Calculated properties

We ran r²SCAN on HSE06 geometries on the complex formed by substitutional Au and substitutional Te in diamond cubic silicon (space group Fd-3m, no. 227) (charge +1, spin 1, about C3v symmetry, nucleus: Te with 3 Si at 2.57 Å and 1 Au at 2.74 Å, part of the defect, 2.74 Å from the atom with the most spin) (remark: the ground state is unsure; the isotropic part lacks core polarization; in a test radical the isotropic part was over 25% off the all-electron value) and found that its isotropic hyperfine constant a_iso of tellurium-125 is 38.7 MHz and its anisotropic ¹²⁵Te hyperfine constant b (A∥ = a + 2b) is 4.08 MHz.